Calculated properties

When Hg<sub>2</sub>CuBSe<sub>4</sub> [I-4, tetragonal] is calculated with r²SCAN+D4, the calculated gap between filled and empty levels is 0.071 eV.